First-principles data

| compound | symmetry | method | elastic constant C11 [GPa] | elastic constant C12 [GPa] | elastic constant C13 [GPa] | elastic constant C22 [GPa] | elastic constant C23 [GPa] | elastic constant C33 [GPa] |
|---|---|---|---|---|---|---|---|---|
| Sr2IrPtGa4 | Amm2, orthorhombic | r2SCAN | 99.4 | 75.1 | 36.8 | 137 | 33.1 | 86.9 |